DFT results

r²SCAN predicts that Ca3Ga3Rh2 (Pnma) has an incompressibility of 66 GPa.
HSE06 gives AgSe3Ta (Cmcm) a calculated E_g of 0.09 eV.
r²SCAN+U predicts that Co2MgO8V2 (C2/m) has a magnetic moment per atom of 0.00 μB/atom.
r²SCAN+rVV10 gives PSiTe2Y4 (P2/m) an interband contribution to ε_2 at 3 eV of 8.4 and an interband contribution to ε_2 at 5 eV of 9.8.